First-principles data

When N_O defect near the interface between amorphous HfO2 and the amorphous SiO2 beneath it (a-HfO2 side, 0.7 Å from interface 1, local coordination 1 Hf + 1 Si) is calculated with TASK (remark: one site in one model; shallow levels aren't counted), the lowest-formation-energy charge state with the Fermi level at the valence band edge of amorphous HfO2 is 2 e and the stable charge q with the Fermi energy at the amorphous HfO2 conduction-band edge is -1 e.